DFT results

Si32P4O74 model of phosphosilicate glass with one phosphorus atom per eight silicon atoms, one CO2 molecule, at one cell's bottleneck, in a ring of 8 Si, 2 P and 10 O atoms, centred 2.21 Å from the nearest atom of the undisturbed glass, closest contact C to O 2.60 Å, at the transition state
functional: r²SCAN+rVV10
remark: the glass is a bond-switching model
rigid-host harmonic frequency ω of guest mode 7 (in descending order of frequency): 170 cm^-1
rigid-host harmonic frequency ω of guest mode 8 (in descending order of frequency): 150 cm^-1

low-density non-crystalline InGaZnO4 (mass density 5.24 g/cm³), O atom (bonded to 2 In, 1 Ga and 1 Zn at 1.84 to 2.30 Å), defect-free, quenched sample 6
functional: HSE06 on r²SCAN geometries
remark: such values missed their lab check; a learned potential made the glass
¹⁷O quadrupolar coupling constant C_Q: -3.06 MHz

Ag (Fm-3m), phosphorus replacing silver at the intrinsic stacking fault on the (111) plane, relative to its site in the bulk
functional: r²SCAN (VASP)
remark: not checked against measurements
E_site at d = 1.2 Å from the fault center (hexagonal layer): -0.044 eV
site energy ΔE in a cubic (ABC) stacking environment, 3.6 Å from the central plane of the planar defect: -0.019 eV
site energy ΔE in a cubic (ABC) stacking environment, 5.9 Å from the central plane of the planar defect: -0.006 eV
site energy ΔE in a cubic (ABC) stacking environment, 10.7 Å from the central plane of the planar defect: -0.001 eV

InMe2(OiPr) adsorbed on α-cristobalite SiO2(101) with 4.9 single silanols per nm², coverage 0.61 per nm², reacted: InC5H14O (with H from the surface, on O)
functional: r²SCAN+rVV10
remark: this method missed its lab check; counts from the monomer, though the vapour can be largely dimers; other products may be lower
reactive adsorption energy from the gas (negative if exothermic): -1.97 eV

SiO2/4H-SiC (polar faces), C atom (bonded to 1 O at 1.49 Å and 3 Si at 1.86 to 1.95 Å; 0.7 Å into the 4H-SiC from the interface at the C face (000-1) of 4H-SiC) in a stack
functional: PBEsol ΔSCF on HSE06 geometries
remark: atoms' shifts narrowly missed their lab check; one small model of the interface
carbon 1s binding energy minus its average over the interior of the 4H-SiC: 1.66 eV
initial-state contribution to the C 1s core-level shift relative to the mean line inside the 4H-SiC: 1.43 eV
C 1s final-state shift vs. the mean BE inside the 4H-SiC: 0.23 eV

MoOCl4(ads) on clean Co(0001), coverage 1.19 per nm², reacted: split into MoOCl2 (on Co) and 2 × Cl (on Co), 2 Mo-Cl bonds opened
functional: rev-vdW-DF2
remark: the same calculation in r2SCAN+rVV10 missed its lab check; other products may be lower
reactive adsorption energy from the gas (negative if exothermic): -4.34 eV

the gas-phase oxidative addition IrCl(CO)2 + HCl → IrHCl2(CO)2
functional: transition-state theory with Eckart tunneling on PBE0-D3(BJ)//ωB97X-D3(BJ)
remark: the same calculation in ωB97M-V missed its lab check on rates; overstated, as the saddle lies below the reactants; may be far slower at low pressure
decadic logarithm of the reaction rate constant in cm³ per molecule per second at 100 °C in the high-pressure limit: -9.8
decadic logarithm of the reaction rate constant in cm³ per molecule per second at 200 °C in the high-pressure limit: -10.4
decadic logarithm of the reaction rate constant in cm³ per molecule per second at 300 °C in the high-pressure limit: -10.9
decadic logarithm of the reaction rate constant in cm³ per molecule per second at 400 °C in the high-pressure limit: -11.2

Rh(111) under a methylated silica monolayer that faces it with 4 metal-bound oxygens per Si8O12 cell, a model of a low-k dielectric
functional: rev-vdW-DF2
remark: not checked against measurements; an idealized interface
energy gained as the hydroxylated monolayer bonds to the metal and releases H2 (positive if favorable): 0.076 J/m²

reaction Ni(Cp)* → Ni* + (Cp)* on Al/Ni-terminated NiAl(110) precovered with 2.4 Ni(Cp) per nm², 1.64 nm² cell
functional: rev-vdW-DF2
remark: this method missed its lab check on clean surfaces' barriers; the barrier may be too high, as the path starts above the reactants' lowest state; the saddle has no imaginary mode on a rigid slab; a lower path may have been missed; DFT didn't follow the whole path
activation energy (E_a) relative to the adsorbed reactant state: 1.45 eV
reverse reaction barrier with respect to separately adsorbed products: 0.71 eV

surface reaction cyclo[CH2CH2CH2CH2CHCH](ads) → cyclo[CH2CH2CH2CHCHCH](ads) + H(ads) on Mo(321)
functional: harmonic transition-state theory on rev-vdW-DF2
remark: this method missed its lab check on barriers
log10(k_f/s⁻¹) at 200 °C: 10.8
log10(k_f/s⁻¹) at 300 °C: 11.2
log10(k_f/s⁻¹) at 400 °C: 11.6
lg(k_rev/s⁻¹) at 300 °C, site-normalised, unit coverages: 3.7
log10 of the reactive sticking probability at 300 °C: 0.0

amorphous Al2O3 with 7.2×10¹⁴ OH/cm², reaction [C5H7O2]* + Ru(tmm)(CO)3 → [C5H7O2]Ru(tmm)(CO)2* + CO (Ru(tmm)(CO)3 = tricarbonyl(trimethylenemethane)ruthenium) at a full inhibitor layer of acetylacetone (enol) (bound by Hacac + OH* → C5H7O2* + H2O; 3.6 per nm²), 1.11 nm² cell
functional: optB88-vdW//r²SCAN+rVV10
remark: not checked against measurements; an unconfirmed saddle; one patch of a glass that a learned potential made; the slab has a lower form
apparent activation energy relative to the separated reactants: 0.96 eV
reaction barrier from the adsorbed state: 1.68 eV

clean AlN(10-10) surface, reaction Ga (adatom) + Al (top layer) → Ga (top layer) + Al (adatom) (an adatom's exchange into the top layer), 1.23 nm² cell
functional: HSE06-D3(BJ)//r²SCAN+rVV10
remark: not checked against measurements
activation energy E_a: 2.52 eV
energy barrier of the reverse step: 0.74 eV